DFT results

BaYCuSe3 [Cmcm] by DFT (r2SCAN) → net magnetic moment μ 0.0 Bohr magnetons per atom
BiCsPb3 [I4mm] by DFT (r2SCAN) → net magnetic moment μ 0.0 Bohr magnetons per atom
Se2TeZn3 [Cc] by AMSET without the carriers' screening of phonons (r2SCAN's bands fitted to HSE06's, with spin-orbit coupling) → fraction of hole scattering due to polar phonons in the pure crystal at 900 K 94 %, AMSET peak σS² along the most favorable axis divided by σS² along the least favorable axis at equal p-type doping and 900 K 1.4, doping-optimised p-type AMSET power factor along the most favourable axis at 900 K 13.5 μW/(cm K²), electrical conductivity σ computed with AMSET for 10¹⁹ cm⁻³ hole doping at 900 K 14 S/cm, AMSET-calculated mobility at 900 K for a hole concentration of 10¹⁹ cm⁻³ 9 cm2/V·s
BeCdSe2 [Pna21] by strained cells' levels (r2SCAN, without spin-orbit coupling) → electron DP constant 5.0 eV
ordered MgSn0.5Ge0.5As2 [I-4] by hybrid DFT (HSE06) → calculated direct band gap 1.39 eV
LuPtSi [Pnma], (100) surface by DFT (r2SCAN) → vacuum work function 2.6 eV
C3Cr2Ta2 [C2/m] by DFT-PBEsol → calculated bandgap 0.0 eV
ordered InSb0.75P0.25 [I-42m] by hybrid DFT (HSE06) → mean atomic volume 32 Å³ per atom
SSiTe [Pbcm] by DFT (r2SCAN) → heat of formation -0.4 eV atom⁻¹
CoGaZr4 [P4/mcc], NM calculation by DFT (r2SCAN) → mean atomic volume 19 Å³ per atom
CuGe4Hf2(021) slab [Cmcm] by DFT (LDA) → surface energy per unit area 1.8 J m⁻²
Cu2S2Se2SiZn [C2] by hybrid DFT (HSE06) → heat of formation -0.6 eV atom⁻¹